Calculated properties

According to r2SCAN with HSE06 band edges, interstitial Cu in Ca4(CN2)N2 (Pnma) (remark: further charges may be stable) has a ZPL energy for hole capture by the -3 charge state of 2.49 eV, a Franck–Condon shift for hole capture at charge -3 of 0.84 eV, a mean phonon energy E_ph for capture of a hole by the -3 charge state of 69 meV, a classical nonradiative hole-trapping barrier (defect charge -3 before capture) of 0.81 eV, an emission maximum assuming radiative hole capture by a center of charge -3 of 1.65 eV and a 300 K emission peak width (FWHM) for capture of a VBM hole by the -3 charge state of 0.61 eV.
At the hybrid DFT (HSE06) level, substitutional Hf on the Y site (Hf_Y) in orthorhombic yttrium sulfide (Pnma) (4c (0.01, 0.25, 0.19)) shows a charge-state transition level (+1/0) referenced to the VBM of 1.43 eV and a charge-state transition level (+1/0) under the CBM of 0.02 eV.
At the DFT (r2SCAN) level, tetragonal Ta2AuAl(101) (I4/mmm) (Ta-terminated, with Al beneath) shows a workfunction of 3.1 eV.
According to r2SCAN+rVV10, monoclinic Sr2PdSb2(001) (C2/m) (Sb-terminated, with Sr beneath) has a workfunction of 4.3 eV.